Computed values

According to LDA, InAlGa4As6 [P3m1] (remark: doubtful: it includes the strain energy of another functional's geometry) has an enthalpy of mixing ΔH_mix from the P3m1 end members InGa5As6 and InAl5As6 of 0.400 meV per atom.